First-principles data

[r²SCAN+rVV10] clean (110) surface of molybdenum, reaction [C2H5O]* + Mo(cht)(CO)3 → [C2H5O]Mo(cht)(CO)2* + CO (Mo(cht)(CO)3 = tricarbonyl(cycloheptatriene)molybdenum) at a full inhibitor layer of ethanol (bound by EtOH → C2H5O* + ½ H2; 5.9 per nm²), less one molecule per cell,, surface cell area 1.54 nm² (remark: not checked against measurements; from a constrained structure, not a true saddle; the reference layer relaxed to a lower form; the top may be a constrained point on the way into the layer): transition-state energy (relative to the separated reactants) = 0.73 eV
[optB88-vdW//r²SCAN+rVV10] OH-terminated amorphous SiO₂ (4.1 OH nm⁻²), reaction O-H* + Hf(MeCp)2Me(OMe) → O-Hf(MeCp)2Me* + MeOH (Hf(MeCp)2Me(OMe) = methoxo(methyl)bis(methylcyclopentadienyl)hafnium) at a full inhibitor layer of (dimethylamino)trimethylsilane (bound by SiMe3(NMe2) + H* → SiC3H9* + C2H7N; 2.8 per nm²), less one molecule per cell,, surface cell area 1.45 nm² (remark: not checked against measurements; an unconfirmed saddle; one patch of a glass that a learned potential made; the slab has a lower form): transition-state energy (relative to the separated reactants) = -0.47 eV, activation barrier (from the adsorbed state) = 0.79 eV, shift of the transition-state energy by the inhibitor (inhibited less uninhibited surface, each at its best site) = 0.69 eV
[PBE0-D3(BJ) on r²SCAN+rVV10 geometries] amorphous GeS2, reaction Ge-S + HF → Ge-F + H-S of one molecule with one Ge-S bond, at one 2.23 Å bond picked as typical, with the attacked Ge bonded to 4 S, and the leaving S to 2 Ge at an angle of 109° to the bond (remark: barely checked against measurements; a learned potential made the glass; probably about 0.2 eV too low, to judge by coupled cluster on molecules): transition-state energy (relative to the free gas and the empty glass) = 1.15 eV, activation barrier (from the molecule's lowest state beside the bond) = 1.09 eV
[optB88-vdW//r²SCAN+rVV10] bare (100) face of TiN, reaction [C6H6N]* + Ru(C6H6)(chd) → [C6H6N]Ru(C6H6)* + chd (Ru(C6H6)(chd) = (benzene)(1,3-cyclohexadiene)ruthenium) at a full inhibitor layer of aniline (bound by aniline → C6H6N* + ½ H2; 4.5 per nm²), less one molecule per cell,, surface cell area 1.78 nm² (remark: not checked against measurements; an unconfirmed saddle; its electronic state is in doubt): transition-state energy (relative to the separated reactants) = 1.54 eV, activation barrier (from the adsorbed state) = 2.40 eV
[rev-vdW-DF2//r²SCAN+rVV10] clean (111) surface of copper, reaction Hf(NMe2)4 → C8H23HfN4* + H* (by C-H scission; Hf(NMe2)4 = tetrakis(dimethylamido)hafnium) at a full inhibitor layer of benzotriazole (bound by benzotriazole → C6H4N3* + ½ H2; 4.7 per nm²), less one molecule per cell,, surface cell area 1.48 nm² (remark: not checked against measurements; the inhibitors move aside, over an unknown barrier): transition-state energy (relative to the separated reactants) = 1.04 eV, activation barrier (from the adsorbed state) = 1.57 eV, reaction energy (from the separated reactants to the adsorbed products) = -0.14 eV
[ωB97M-V//r²SCAN+rVV10] OH-terminated amorphous Al₂O₃ (7.2 OH nm⁻²), reaction Mo(CO)6 → Mo(CO)5* + CO at a full inhibitor layer of benzenethiol (bound by PhSH + OH* → C6H5S* + H2O; 2.7 per nm²), surface cell area 1.11 nm² (remark: not checked against measurements; an unconfirmed saddle; one patch of a glass that a learned potential made; the slab has a lower form): transition-state energy (relative to the separated reactants) = 1.67 eV, activation barrier (from the adsorbed state) = 2.58 eV
[r²SCAN on r²SCAN+rVV10 geometries] SiOCN glass (H atomic fraction 11%, model stoichiometry Si₄₀O₄₀N₁₈C₁₀H₁₄), reaction Si-C + HF → Si-F + H-C of one molecule with one Si-C bond, for one 1.86 Å bond taken as typical, with C (coordinated to 2 H and 2 Si, at 109°, 110° and 112° to the bond) displaced from the attacked Si (coordinated to 2 O, 1 N and 1 C) (remark: barely checked against measurements; the glass is a bond-switching model; probably about 0.2 eV too low, to judge by coupled cluster on molecules): transition-state energy (relative to the free gas and the empty glass) = 1.47 eV, activation barrier (from the molecule's lowest state beside the bond) = 1.54 eV
[r²SCAN+rVV10] OH-terminated amorphous HfO₂ (6.7 OH nm⁻²), reaction [C5H7O2]* + Ru(EtCp)2 → EtCp* + [C5H7O2]Ru(EtCp)* (Ru(EtCp)2 = bis(ethylcyclopentadienyl)ruthenium) at a full inhibitor layer of acetylacetone (enol) (bound by Hacac + OH* → C5H7O2* + H2O; 3.3 per nm²), less one molecule per cell,, surface cell area 1.19 nm² (remark: not checked against measurements; from a constrained structure, not a true saddle; one patch of a glass that a learned potential made): transition-state energy (relative to the separated reactants) = 4.22 eV
[r²SCAN+rVV10] clean (110) surface of tungsten, reaction Mo(NMe2)4 → C8H23MoN4* + H* (by C-H scission; Mo(NMe2)4 = tetrakis(dimethylamido)molybdenum) at a full inhibitor layer of aniline (bound by aniline → C6H6N* + ½ H2; 2.0 per nm²), surface cell area 1.48 nm² (remark: not checked against measurements; an unconfirmed saddle): transition-state energy (relative to the separated reactants) = -0.38 eV, activation barrier (from the adsorbed state) = 0.57 eV, shift of the transition-state energy by the inhibitor (inhibited less uninhibited surface, each at its best site) = 4.01 eV
[r²SCAN on r²SCAN+rVV10 geometries] borophosphosilicate glass with three B and two P to 14 Si (modelled as Si28B6P4O75), reaction Si-O + NH3 → Si-NH2 + H-O of one molecule with one Si-O bond, mean over 3 typical bonds (remark: barely checked against measurements; the glass is a bond-switching model; probably about 0.2 eV too low, to judge by coupled cluster on molecules; at some sites a higher saddle may lie on the way): transition-state energy (relative to the free gas and the empty glass) = 1.95 eV
[r²SCAN+rVV10] a-Si₃N₄ surface bearing 4.3 NH₂ groups and 4.3 NH groups per nm², reaction Mo(CO)6 → MoC6O6(NH2)* (in which the surface's Si-N bond parts, with what it took from the surface in brackets) at a full inhibitor layer of butyltrihydroxysilane (bound by Si(nBu)(OH)3 + NH2* → SiC4H11O3* + NH3; 3.4 per nm²), less one molecule per cell,, surface cell area 1.16 nm² (remark: not checked against measurements; its edge-sharing tetrahedra may be unusually reactive; one patch of a glass that a learned potential made; the reference layer relaxed to a lower form; the slab has a lower form): transition-state energy (relative to the separated reactants) = 1.33 eV, activation barrier (from the adsorbed state) = 2.15 eV, shift of the transition-state energy by the inhibitor (inhibited less uninhibited surface, each at its best site) = 0.33 eV, reaction energy (from the separated reactants to the adsorbed products) = 0.25 eV
[rev-vdW-DF2//r²SCAN+rVV10] Cu₂O(100) with 5.6 bridging OH per 100 Å² (model for the native oxide on copper), reaction [C5H7O2]* + MoCl5 → Cl* + [C5H7O2]MoCl4* at a full inhibitor layer of acetylacetone (enol) (bound by Hacac + OH* → C5H7O2* + H2O; 2.8 per nm²), less one molecule per cell,, surface cell area 1.43 nm² (remark: not checked against measurements; its electronic state is in doubt): transition-state energy (relative to the separated reactants) = -0.49 eV, activation barrier (from the adsorbed state) = 1.33 eV
[rev-vdW-DF2 on r²SCAN+rVV10 geometries] hydrogenated amorphous silicon carbide (SiC:H) with 42% H (modelled as Si40C44H60), reaction Si-Si + NH3 → Si-NH2 + H-Si of one molecule with one Si-Si bond, mean over 3 typical bonds (remark: barely checked against measurements; the glass is a bond-switching model; probably about 0.2 eV too low, to judge by coupled cluster on molecules; many such bonds gave no path; at some sites the attacked bond doesn't fully break): transition-state energy (relative to the free gas and the empty glass) = 2.84 eV, activation barrier (from the molecule's lowest state beside the bond) = 2.48 eV
[optB88-vdW//r²SCAN+rVV10] Si(100) (2×1) reconstructed surface with every dimer atom capped by one H, reaction Si-H* + MoOF4 → Si-(MoOF4·H)*, surface cell area 1.18 nm² (remark: r2SCAN+rVV10 missed its lab check on barriers): transition-state energy (relative to the separated reactants) = 0.54 eV
[PBE0-D3(BJ) on r²SCAN+rVV10 geometries] hydrogenated amorphous silicon carbonitride (SiCN:H) with 39% H (modelled as Si36N22C28H54), reaction Si-H + H2O → Si-OH + H2 of one molecule with one Si-H bond, lowest found in a search over such bonds (remark: barely checked against measurements; the glass is a bond-switching model; probably about 0.2 eV too low, to judge by coupled cluster on molecules): transition-state energy (relative to the free gas and the empty glass) = 1.29 eV
[HSE06-D3(BJ)//r²SCAN+rVV10] OH-terminated amorphous Ta₂O₅ (4.7 OH nm⁻²), reaction O-H* + Ru(tmm)(CO)3 → O-Ru(CO)3(tmm·H)* (Ru(tmm)(CO)3 = tricarbonyl(trimethylenemethane)ruthenium) at a full inhibitor layer of bis(dimethylamino)dimethylsilane (bound by SiMe2(NMe2)2 + H* → SiC4H12N* + C2H7N; 3.1 per nm²), less one molecule per cell,, surface cell area 1.27 nm² (remark: not checked against measurements; from a constrained structure, not a true saddle; one patch of a glass that a learned potential made; the slab has a lower form): transition-state energy (relative to the separated reactants) = 0.68 eV, activation barrier (from the adsorbed state) = 1.24 eV, shift of the transition-state energy by the inhibitor (inhibited less uninhibited surface, each at its best site) = 0.55 eV
[r²SCAN+rVV10] disordered RuO2 layer on Ru(0001), with 3.8 OH per nm² (a model of ruthenium's native oxide), reaction O-H* + MoOCl4 → O-MoOCl3* + HCl, 1.57 nm² cell (remark: this method missed its lab check on barriers; its electronic state is in doubt; one patch of a glass that a learned potential made; other bonds change too): transition-state energy (relative to the separated reactants) = -1.70 eV
[rev-vdW-DF2//r²SCAN+rVV10] clean (0001) surface of ruthenium, reaction MoO2Cl2 → MoOCl2* + O* at a full inhibitor layer of acetylacetone (enol) (bound by Hacac → C5H7O2* + ½ H2; 2.5 per nm²), surface cell area 1.57 nm² (remark: not checked against measurements; the inhibitors move aside, over an unknown barrier): transition-state energy (relative to the separated reactants) = -0.30 eV, activation barrier (from the adsorbed state) = 0.46 eV, shift of the transition-state energy by the inhibitor (inhibited less uninhibited surface, each at its best site) = 2.22 eV, reaction energy (from the separated reactants to the adsorbed products) = -0.68 eV
[PBE0-D3(BJ) on r²SCAN+rVV10 geometries] glassy Hf₂Si₂O₅N₂, reaction Hf-O + HF → Hf-F + H-O of one molecule with one Hf-O bond, lowest of all such bonds tested (remark: barely checked against measurements; a learned potential made the glass; probably about 0.2 eV too low, to judge by coupled cluster on molecules; the search is unsure in glasses with a metal; the molecule may have easier ways to react; the attacked bond doesn't fully break): transition-state energy (relative to the free gas and the empty glass) = -0.63 eV
[RPBE//r²SCAN+rVV10] clean (0001) surface of cobalt, reaction Mo(C6H6)2 → C12H11Mo* + H* (by C-H scission), surface cell area 0.84 nm² (remark: r2SCAN+rVV10 missed its lab check on barriers; a higher saddle may lie on the way; a structure isn't fully relaxed; crowded by its periodic images): transition-state energy (relative to the separated reactants) = 1.68 eV
[HSE06-D3(BJ)//r²SCAN+rVV10] OH-terminated amorphous TiO₂ (4.1 OH nm⁻²), reaction [C5H7O2]* + MoO2Cl2 → Cl* + [C5H7O2]MoO2Cl* at a full inhibitor layer of acetylacetone (enol) (bound by Hacac + OH* → C5H7O2* + H2O; 2.0 per nm²), less one molecule per cell,, surface cell area 1.46 nm² (remark: not checked against measurements; one patch of a glass that a learned potential made): transition-state energy (relative to the separated reactants) = -0.16 eV, activation barrier (from the adsorbed state) = 1.05 eV, reaction energy (from the separated reactants to the adsorbed products) = -1.06 eV
[ωB97M-V//r²SCAN+rVV10] AlN(0001) with every outermost Al atom capped, 75% by NH₂ and 25% by NH₃, reaction N-H* + MoO2Cl2 → N-MoOCl2(OH)*, surface cell area 1.00 nm² (remark: r2SCAN+rVV10 missed its lab check on barriers; a higher saddle may lie on the way; other bonds change too; the polar slab has an unscreened field): transition-state energy (relative to the separated reactants) = -0.14 eV